compound, space group, system, method, remark, result
reaction Ir(EtCp)(cod)* → Ir(EtCp)* + cod* on Ir(111), -, "cod: 1,5-cyclooctadiene", harmonic transition-state theory on optB88-vdW//rev-vdW-DF2, the same calculation in rev-vdW-DF2 missed its lab check on barriers; DFT didn't follow the whole path, log10 of the forward rate coefficient in s⁻¹ at 200 °C -3.1; log10 of the forward rate coefficient in s⁻¹ at 300 °C -0.2; log10 of the forward rate coefficient in s⁻¹ at 400 °C 1.8; base-10 logarithm of the per-site reverse rate constant in s⁻¹ at 300 °C and unit coverages -18.4; log10 of the reactive uptake coefficient per gas-surface collision at T = 300 °C -5.9
"one Cr atom on free-standing monolayer 1T-SnS2 with two S vacancies, one in each face and as close as they can be", -, where it lands, r²SCAN+rVV10, -, Bader charge of Cr 0.93 e; distance of closest approach between Cr and S atoms 2.29 Å; distance of closest approach between Cr and Sn atoms 2.55 Å
"amorphous mixed oxide of indium, gallium and zinc in the atomic proportions 2:3:1", -, "O atom (bonded to 2 In and 1 Ga at 1.87 to 2.20 Å), quenched, defect-free, sample ID 1", LAK on r²SCAN geometries, such values missed their lab check; a learned potential made the glass, C_Q(¹⁷O) 4.96 MHz
gaseous GeF3I, -, name: trifluoroiodogermane, r²SCAN-D4//ωB97X-D3(BJ), "not checked against measurements; probably a little low, as the bonds to iodine come out too short", electron affinity at the fixed neutral geometry 0.75 eV; anion VDE 3.49 eV
α-cristobalite SiO2(101) with 4.9 single silanols per nm², -, "surface O atom (bonded to Si, and to Hf of the adsorbate; 0.3 Å below the adsorbate-free surface's top heavy atom) beside the adsorbed product of the step O-HfI3* + H2O → O-HfI2(OH)* + HI (earlier: HfI4 binds at O-H and loses I as HI), coverage 0.61 per nm²", HSE06 ΔSCF on r²SCAN+rVV10 geometries, "its lab check passed, but had no case like this; the product may have lower forms", O 1s XPS binding energy referred to the vacuum level of the surface before adsorption and calibrated to a single measured peak 537.22 eV; ΔE_B(O 1s) relative to the substrate line -0.73 eV
amorphous In-Ga-Zn oxide (In:Ga:Zn = 2:1:1), -, "O atom (bonded to 2 In, 1 Ga and 1 Zn; 2.80 Å from the defect) at an O vacancy holding one H (charge +1; as H on metal; the missing O was bonded to 2 In, 1 Ga and 1 Zn; nearest metals In at 2.1 Å, Zn at 2.2 Å, In at 2.2 Å, Ga at 2.5 Å and Zn at 3.0 Å)", r2SCAN meta-GGA, "not checked against measurements; a learned potential made the glass; without the cell's charged background, about 0.2 eV higher per unit of positive charge; with the core hole its sign may differ", "O 1s binding energy shift without final-state effects, relative to the O average in the defect-free film -0.11 eV; initial-state chemical shift of the O 1s XPS binding energy from the same atom's defect-free value 0.06 eV"
gas-phase reaction In(iPr-amd) + H2O → In(OH) + HiPr-amd, -, "iPr-amd: N,N'-diisopropylacetamidinato", ωB97M-V//PBE0-D3(BJ), not checked against measurements; the saddle lies below the separated products; the reactants first form a complex; the barrier from the reactants' complex may be much higher, "enthalpy of activation at 298 K (one step, relative to separated reactants) -21.2 kJ/mol; Δ‡G (one step, 298 K, 1 bar, from separated reactants) 30 kJ/mol; Δ‡G (one step, 500 K, 1 bar, from separated reactants) 64 kJ/mol; Δ‡G (one step, 700 K, 1 bar, from separated reactants) 97 kJ/mol"
S atom occupying an interfacial Si site in the NiSi2(111)/3C-SiC(111) coincidence structure (both slabs Si-terminated), -, "areal solute density 1/1.13 nm⁻², commensurate 9:13 surface cells, θ = 13.9°, ε(SiC) = 2.9%, 2.9%", r2SCAN meta-GGA, "this method missed its lab check; an idealized interface, with no sites tried inside the SiC; the conductor would break within itself first", "solute-induced change in the work of separation per solute atom in the Rice-Wang model, solute on the NiSi2 side after fracture (negative = embrittling) -0.28 eV; ΔW_sep (solute on the NiSi2 fracture surface) -0.04 J m⁻²"
hafnium orthosilicate, I41/amd, "point defect Y_Hf, ground-state structure at each charge state q", HSE06 hybrid DFT, not checked against measurements, relaxation volume ΔV_rel of the 0 charge state 9.9 Å3
substitutional Mg at the Al site 4.4 Å below the Al/Ir-terminated IrAl(110) surface, -, -, rev-vdW-DF2, -, vertical offset of Mg above the highest atoms of the clean substrate -4.39 Å; off-center displacement of Mg 0.00 Å; shortest d(Mg–Ir) 2.61 Å; shortest d(Mg–Al) 2.98 Å; Bader charge on Mg 1.54 e; maximum host-atom displacement Δr_max 0.07 Å
reaction Co(tmeda)Cl* → CoCl* + tmeda* on Co/Si-terminated CoSi(100), -, tmeda: tetramethylethylenediamine, RPBE//rev-vdW-DF2, "the barrier may be far too high, as the path may not begin at the reactant's lowest pose; DFT didn't follow the whole path", transition-state energy relative to the adsorbed reactant 0.75 eV
"strained Si(001)-2x1:H (+1.5% in-plane, negative for compression)", -, "reaction Si2H6(g) + H* → SiH3* + SiH4(g) (exchange with a surface group; the molecule's Si atom gives one of its own H atoms to the leaving group, and takes the surface's) at a surface Si atom, in-plane supercell area 2.44 nm²", r²SCAN+rVV10, -, "R(Si-Si) in the transition-state geometry, new bond 3.10 Å; TS bond distance Si-H, shorter of the two bonds formed in the reaction 1.57 Å; TS bond distance Si-H, longer of the two bonds formed in the reaction 2.26 Å; transition-state interatomic distance of the Si–Si bond broken in the reaction 2.58 Å; R(Si-H) in the transition-state geometry, shorter of the two bonds broken 1.51 Å; R(Si-H) in the transition-state geometry, longer of the two bonds broken 1.80 Å"
gas-phase ion-pair formation e⁻ + n-C5H12 → nBu⁺ (rearranged) + CH3⁻ + e⁻, -, parent molecule: pentane, r²SCAN-D4//ωB97X-D3(BJ), not checked against measurements, reaction threshold energy from thermochemistry at 0 K 10.62 eV
an antiparallel bilayer of H-MoTe2 in AbA CbC stacking, -, "sites lettered from the bottom, anions in capitals", optB86b-vdW, not checked against measurements, valence band edge referenced to the upper vacuum level -5.039 eV; conduction band minimum relative to the top vacuum level -3.967 eV
amorphous Si3N4 with surface densities of 4.3 NH2 and 4.3 NH per nm², -, "reaction [CHO2]* + MoO2Cl2 → Cl* + [CHO2]MoO2Cl at a full inhibitor layer of HCOOH (bound by HCOOH + NH2* → CHO2* + NH3; 4.3 per nm²), less one molecule per cell,, in-plane cell area 1.16 nm²", r²SCAN+rVV10, not checked against measurements; its edge-sharing tetrahedra may be unusually reactive; one patch of a glass that a learned potential made; the separated products may be too high; the slab has a lower form, ΔE_r for non-interacting reactants going to non-interacting products 0.52 eV
homogeneous gas-phase silylation step TiBr4 + SiHCl3 → Ti(SiCl3)Br3 + HBr, -, -, ωB97M-V//ωB97X-D3(BJ), not checked against measurements, activation enthalpy at 298 K relative to the separated reactants on the singlet surface 203.6 kJ/mol
amorphous TiO2 with 4.1 OH per 100 Å² of surface, -, "reaction O-H* + Ru(dmpd)2 → O-Ru(dmpd)* + Hdmpd (Ru(dmpd)2 = bis(2,4-dimethylpentadienyl)ruthenium), 1.46 nm² surface unit cell, gas-phase pressure of 10 Pa", transition-state theory on rev-vdW-DF2//r²SCAN+rVV10, "this method missed its lab check on sticking probabilities; one patch of a glass that a learned potential made; the product can fall back, so it assumes a further step that takes 1 s", "common logarithm of the net per-site reaction rate in s⁻¹ at 150 °C, competition from other reactions ignored -1.0; common logarithm of the net per-site reaction rate in s⁻¹ at 250 °C, competition from other reactions ignored 0.2; common logarithm of the net per-site reaction rate in s⁻¹ at 350 °C, competition from other reactions ignored 0.6; common logarithm of the net per-site reaction rate in s⁻¹ at 450 °C, competition from other reactions ignored 0.4"
subsurface interstitial C under the stepped Mo(321) surface, -, "1.8 C atoms/nm², most stable site up to 2.15 Å deep", rev-vdW-DF2, -, maximum host-atom displacement Δr_max 0.63 Å; E_strain(host) 1.34 eV
Sb adatom on a free-standing GaS monolayer containing a single top-layer S vacancy, -, -, rev-vdW-DF2 on r²SCAN+rVV10 geometries, not checked against measurements; may not be converged, "activation energy for passing through the sheet from above, starting from the landing site 3.59 eV; activation energy for passing through the sheet from below, starting from the landing site 1.13 eV"
the aqueous cleavage of the In-N bond of In(OH)2(H2O)-NH2 (a cluster model of InN) by acid hydrolysis with H3O⁺, -, "3 further explicit waters, etchant at 1 mol/L, hydrolysis", r²SCAN-D4/SMD//B3LYP-D4, "this method missed its lab check; the change with temperature is unreliable; the metal has fewer neighbors than in many solids, so may react far more easily than its film; the metal may hold too few waters; ωB97M-V's barriers on metals are below measured ones", log10 of the reaction rate per bond in 1/s from the Eyring equation at 80 °C with 1 M etchant 5.7; log10 of the reaction rate per bond in 1/s from the Eyring equation at 160 °C with 1 M etchant 7.1
F⁻-induced Si–H bond scission in the SiGe model cluster SiH(GeH3)F–H in water, -, "plus 3 explicit H2O, etchant conc. 1 M, proceeding associatively", r²SCAN-D4/SMD//B3LYP-D4, this method missed its lab check, "Gibbs free energy of association of the separated reactants into the reactant complex at 25 °C 38.0 kJ/mol; Gibbs free energy of the intermediate (adduct) relative to the separated reactants at 25 °C 0.9 kJ/mol; Gibbs energy of the second transition state relative to the separated reactants (Si-O forms, Si-H breaks and 2 H transfers, 25 °C) 76.0 kJ/mol; G_rel of the product complex (25 °C, reference: infinitely separated reactants) -86.2 kJ/mol"
"bare Cu(100) following chlorine adsorption, 11.8 × 10¹⁴ cm⁻² Cl added", -, 1.01 nm² slab cell, r²SCAN+rVV10, "a rebuilt layer, which a real surface needn't reach; from a provisional projection", "⟨ICOHP⟩ of intact Cu–Cu back bonds, before modification, surface Cu sites taking up 2 added Cl -0.90 eV; mean ICOHP of the intact Cu–Cu back bonds after modification, for surface Cu bonded to 2 added Cl -0.79 eV"
Cu5K2Te5, Cmcm, "structure optimized with r2SCAN, axes chosen so that c > b > a", r²SCAN + SOC, "without dispersion, so weakly bound layers or chains may lie too far apart", "a-axis ρ₀λ figure of merit in the constant-mean-free-path approximation 18.7 ×10⁻¹⁶ Ω m²; ρ₀λ product along b (constant mean free path approximation) 2730 ×10⁻¹⁶ Ω m²; (ρ₀λ)_c, constant mean free path 190 ×10⁻¹⁶ Ω m²; ρλ (constant λ, from direction-averaged σ) 50.8 ×10⁻¹⁶ Ω m²"
amorphous form of InGaZnO4, -, "Ga atom (bonded to 5 O; 3.38 Å from the defect) at an O vacancy holding two H (charge 0; as two H on metals; the missing O was bonded to 2 In and 1 Zn; nearest metals In at 2.0 Å, In at 2.4 Å, Zn at 3.2 Å, Ga at 3.3 Å and Ga at 3.6 Å)", LAK on r²SCAN geometries, "such values missed their lab check; a learned potential made the glass; the sign means little, as η is near 1", ⁷¹Ga NMR quadrupolar coupling parameter C_Q -17.8 MHz
two-atom system of uncharged Co and Ge in free space, -, "lowest electronic state found, relative to the separated-atom limit", scalar-relativistic ωB97M-V, not checked against measurements, interaction energy ΔE_int at 0.25 Å 9008.3 eV; interaction energy ΔE_int at 0.3 Å 5870.5 eV; interaction energy ΔE_int at 0.35 Å 4011.2 eV; interaction energy ΔE_int at 0.4 Å 2698.0 eV; interaction energy ΔE_int at 0.45 Å 1866.9 eV; interaction energy ΔE_int at 0.5 Å 1334.1 eV
[MoF6]³⁻ in aqueous solution, -, "octahedral, S = 3/2", ωB97M-V/SMD//B3LYP-D4 with 12 explicit outer waters, -, total intrinsic atomic orbital (IAO) charge on the outer waters -0.69 e
bond scission of adsorbed CH3C(C)CH2 that gives CH3C(C)CH* and H* on ruthenium (10-11), -, -, optB88-vdW//rev-vdW-DF2, the same calculation in rev-vdW-DF2 missed its lab check, transition-state energy relative to the adsorbed reactant 0.34 eV
gaseous AlH(tBu)⁻, -, anion of: (tert-butyl)hydridoaluminium, ωB97M-V//ωB97X-D3(BJ), -, spin degeneracy of the electronic ground state 1
adlayer of NbCp on Si-terminated NbSi2(10-12), -, slab cell with a surface area of 1.53 nm², rev-vdW-DF2, the surface itself rearranges, work function for an areal density of 2.0 adsorbates per nm² 3.96 eV; mean Bader charge per adsorbate at 2.0 per nm² 0.57 e; work function for an areal density of 2.6 adsorbates per nm² 3.92 eV; mean Bader charge per adsorbate at 2.6 per nm² 0.53 e; work function for an areal density of 4.6 adsorbates per nm² 3.27 eV; mean Bader charge per adsorbate at 4.6 per nm² 0.38 e
amorphous In-Ga-Zn oxide (In:Ga:Zn = 3:2:1), -, "O atom (bonded to 4 In at 2.06 to 2.18 Å), defect-free, quenched sample 1", r²SCAN with semicore states, such values missed their lab check; a learned potential made the glass, C_Q(¹⁷O) -2.09 MHz
bare W(110), -, "reaction SiH3(NSi2H6) → SiH2(NSi2H6)* + H* at a full inhibitor layer of aniline (bound by aniline → C6H6N* + ½ H2; 2.0 per nm²), 1.48 nm² cell", r²SCAN+rVV10, "not checked against measurements; from a constrained structure, not a true saddle", "apparent activation energy relative to the separated reactants -3.98 eV; change in transition-state energy due to the inhibitor (inhibited − uninhibited, most favorable site on each) 2.94 eV"
aluminum, Fm-3m, "Si_Al–F_Al pair (with F off-center), supercell with 108 lattice sites", r2SCAN meta-GGA, -, Si–F distance in the lowest-energy configuration found 3.23 Å